compound & system & functional & remark & shortest S–Ni interatomic distance involving the solute [Å] & shortest S–Si interatomic distance involving the solute [Å] & shortest S–N interatomic distance involving the solute [Å] & Bader charge on the S solute atom [e] & V_Vor(S solute) [Å3] \\
\hline
S substituting for Si at the coincidence NiSi2–TiN interface (Si-terminated NiSi2(111), N-terminated TiN(111)) & energetically preferred site, 0.88 nm² of interface per solute atom, 7:12 surface cells matched at 10.9°, mismatch strain of -2.8% and -2.8% taken up by TiN & r²SCAN & an idealized interface, with no sites tried inside the TiN & 2.18 & 2.31 & 2.94 & -0.85 & 13.9 \\